optB86b-vdW on r²SCAN geometries predicts that interstitial Ru (Ruᵢ) diffusion in orthorhombic molybdenum nitride (MoN) (Pnma, No. 62) (b < c < a) (remark: not checked against measurements; the perfect host can distort, which makes this less sure) has a migration barrier (along [010]) of 2.67 eV, a migration barrier (within the (001) plane) of 2.84 eV, a migration barrier (in all three dimensions) of 2.95 eV and a solution energy at the highest saddle (against bulk Ru) of 9.58 eV.
r²SCAN gives a F–vacancy defect pair (F(O)–v(Si)) in α-quartz SiO₂ (P3₂21, No. 154) (q = +1) a Bader charge of O (one atom 4.5 Å from the defect's centre) of -1.61 e, a Bader charge of O (one atom 4.7 Å from the defect's centre) of -1.61 e, a Bader charge of O (one atom 4.8 Å from the defect's centre) of -1.66 e, a Bader charge of Si (one atom 5.8 Å from the defect's centre) of 3.22 e and a Bader charge of Si (one atom 5.9 Å from the defect's centre) of 3.21 e.
PBEsol on r²SCAN geometries gives an extra Ir atom in amorphous fluorosilicate glass (SiOF) with 7% F (defect charge +2, E_F at mid-gap, mean over cells (lowest-energy site in each)) (remark: not checked against measurements; the glass is a bond-switching model) a solution energy (against bulk Ir) of 8.26 eV and a solution energy (against a free Ir atom) of -0.12 eV.
r²SCAN-D4//ωB97X-D3(BJ) gives the gas-phase dissociative electron attachment e⁻ + TiCp(NH2)3 → Ti(NH2)3 + Cp⁻ (remark: not checked against measurements) a thermochemical threshold energy at 0 K of 1.64 eV.